First-principles data

With PET-OMAD-S (machine-learned potential), we obtain for Ti3Au3Zn3Al2Ga [P-1] a transverse sound velocity v_t of the polycrystalline aggregate of 2.308 km/s and an elastic Debye temperature θ_D of 309.7 K.
With r2SCAN+rVV10, we obtain for the (010) facet of tungsten aluminum oxide WAlO4 [#65] (d_slab = 6.6 Å) an E_surf of 1.1 J m-2.
Calculations on the (110) facet of zirconium titanium niobium nitride Zr2TiNbN4 [#99] (d_slab = 4.4 Å) with vdW-DF3-opt2 yield an electron work function of 3.3 eV.
With DFT (PBEsol), we obtain for Si substituting for Ga in In3GaAl4P8 [P3m1] (1 in 4) (remark: doubtful) a calculated maximum gap around the Fermi energy of 0.258 eV.
With DFT (r2SCAN), we obtain for the lanthanum platinum hafnium germanide La2Pt3HfGe4 [#115] a mean density of states in a window of roughly ±0.4 eV centred on E_F of 0.347 states/eV per atom.
Calculations on the V(Y) (q = 0) defect in YSeF [#129] (24 atoms per supercell, pure elements as reference) with SevenNet-l3i5 (machine-learned potential) yield a defect formation enthalpy ΔH_f of 6.3 eV.
Calculations on the V(Ti) (q = 0) defect in intermetallic TiTa3 [#123] (Ti-rich limit, 32-atom supercell) with DFT (PBEsol) yield a defect formation enthalpy ΔH_f of 2.3 eV.
Calculations on the Ga(Mn) (q = 0) defect in copper manganese gallium selenide CuMn4GaSe8 [#119] (supercell of 28 atoms) with DFT (r2SCAN) yield a mean density of states in a window of roughly ±0.4 eV centred on E_F of 0.335 states/eV per atom, a spin polarization around the Fermi energy of 92.89 %, a cell spin magnetic moment of 27.97 μ_B and a largest single-site spin moment (m_max) of 4.102 μ_B.
Calculations on the W(Mo) defect in rubidium sodium molybdenum oxide Rb3NaMo2O8 [#164] (sublattice concentration 1/6) with WC (remark: doubtful: it includes the strain energy of another functional's geometry) yield a ΔE_sub of -0.6 eV.
Calculations on the V(In) (q = 0) defect (site 1 of 2) in In2NAs [#26] (32 atoms per supercell, pure elements as reference) with optPBE-vdW (remark: doubtful: it includes the strain energy of another functional's geometry) yield a defect formation enthalpy ΔH_f of 2.8 eV.
With DFT (PBEsol), we obtain for the cesium technetium bromide Cs2TcBr6 [#225] an atomic volume of 32 Å³ per atom.
Calculations on a neutral Lu vacancy in Rb2LiLuCl6 [Fm-3m] (40-atom cell, from the pure elements) with AM05 (remark: doubtful: it includes the strain energy of another functional's geometry) yield a defect formation enthalpy ΔH_f of 11.2 eV.
With DFT (PBEsol), we obtain for AgAlSeS [I212121] a formation energy per atom of -0.7 eV atom⁻¹.
Calculations on the Mn(Fe) defect (site 1 of 2) in iron silicide FeSi2 [#64] (sublattice concentration 1/8) with MACE-MPA-0 (machine-learned potential) yield a ΔE_sub of 0.4 eV.
Calculations on a two-dimensional crystal of SiBiTe3 [#162] (thickness of 2 layers) with rVV10 yield a valence band maximum below the vacuum level of 5.2 eV.
Calculations on the Cl(O) defect (site 1 of 2) in barium strontium iron oxide Ba2SrFeO6 [#87] (sublattice concentration 1/24) with DFT (PBEsol) yield a lattice constant a of 5.894 Å, a lattice parameter c of 8.611 Å, a mean nearest-neighbor distance d_NN of the dopant site of 2.332 Å and a change in average atomic volume of 2.830 %.
Calculations on the (110) surface of NbRuCu [I4mm] (6.8 Å film) with hybrid DFT (HSE06) yield a calculated band gap of 0.0 eV.
Calculations on the indium gallium antimonide In2GaSb3 [#156] with DFT (r2SCAN) yield a lattice constant a of 4.524 Å and a lattice parameter c of 22.43 Å.
Calculations on the ordered Cd0.5Hg0.5S (010) surface [#26] (d_slab = 21.5 Å) with vdW-DF3-opt2 yield an electron affinity of 5.5 eV.
Calculations on the In(Mg) defect in intermetallic MgY2Rh [#123] (sublattice concentration 1/8) with r2SCAN+rVV10+SOC yield a mean density of states in a window of roughly ±0.4 eV centred on E_F of 0.668 states/eV per atom.
With PBEsol+D3(BJ), we obtain for the (110) surface of KCuH2 [C2/m] (16.6 Å film) a valence band maximum below the vacuum level of 3.1 eV.
With r2SCAN+D3(BJ)-ATM, we obtain for ZrTi3Zn8 [P3m1] a mean density of states in a window of roughly ±0.4 eV centred on E_F of 0.435 states/eV per atom, a spin polarization around the Fermi energy of -7.38 % and a largest single-site spin moment (m_max) of 1.420 μ_B.
Calculations on the (101) surface of In4Sn [P4/nbm] (9.2 Å film) with hybrid DFT (HSE06) yield a mean density of states in a window of roughly ±0.2 eV centred on E_F of 0.344 states/eV per atom.
Calculations on a (10-10)-cut slab of intermetallic Fe3Al (~9 Å slab cut parallel to the {10-10} planes of the hexagonal parent structure) with DFT (PBEsol) yield a mean density of states in a window of roughly ±0.2 eV centred on E_F of 1.067 states/eV per atom, a spin polarization around the Fermi energy of -6.20 % and a largest single-site spin moment (m_max) of 2.285 μ_B.
Calculations on the V(Si) (q = 0) defect (site 4 of 5) in Ge9Si5 [#8] (Si-rich limit, 42-atom supercell) with DFT (r2SCAN) yield a defect formation enthalpy ΔH_f of 3.5 eV.
Calculations on the tungsten molybdenum germanide WMo2Ge6 [#71] with MS1 (remark: doubtful: it includes the strain energy of another functional's geometry) yield a formation energy per atom of -0.2 eV atom⁻¹.
With LDA (VWN), we obtain for the (001) surface of Ga2Al [P4/mmm] (18.4 Å film) (remark: doubtful: it includes the strain energy of another functional's geometry) an E_surf of 0.7 J m-2.
With hybrid DFT (HSE06), we obtain for a sheet of V2CdCl6 [C2/m] (2 layers) (remark: not the ground state) a valence band maximum below the vacuum level of 6.4 eV.
With MS-B86bl, we obtain for the O(i) (q = 0) defect in Hf8CN5 [#8] (28 atoms per supercell, pure elements as reference) (remark: doubtful: it includes the strain energy of another functional's geometry) a defect formation enthalpy ΔH_f of -4.6 eV.
Calculations on the V(Pd) (q = 0) defect (next to 2 Co, 6 Ni and 5 Pd) in intermetallic Co3Pd2Ni5 [#8] (30 atoms per supercell, pure elements as reference) with hybrid DFT (HSE06) (remark: doubtful: it includes the strain energy of another functional's geometry) yield a defect formation enthalpy ΔH_f of 0.5 eV.
With r2SCAN+D3(BJ)-ATM+SOC, we obtain for the zirconium palladium silicide ZrPd2Si2 [#36] a mean density of states in a window of roughly ±0.2 eV centred on E_F of 0.368 states/eV per atom.
With SOGGA11, we obtain for the V(Bi) (q = 0) defect in Bi2Sb2SeTe5 [#12] (30 atoms per supercell, pure elements as reference) (remark: doubtful: it includes the strain energy of another functional's geometry) a defect formation enthalpy ΔH_f of 2.9 eV.